DFT results

| Formula | Symmetry | System | Theory | Result |
|---|---|---|---|---|
| O$_{9}$Pb$_{3}$Ti$_{2}$Zr | Pmm2, #25 | biaxial ε$_{∥}$ = +1%, (001) plane | SevenNet-0+D3(BJ) (machine-learned potential) | average volume per atom 14 Å^3/atom |
| ordered Ga$_{0.4}$Al$_{0.6}$P | C2, #5 | with the lattice vectors of Ga$_{2}$Al$_{3}$As$_{5}$ | PBEsol | lowest Γ-point phonon frequency excluding acoustic modes (imaginary reported as negative) 116.0 cm⁻¹; relative permittivity ε$_{r}$ (electronic contribution, averaged over directions) 9.783; orientationally averaged refractive index in the long-wavelength limit 3.128 |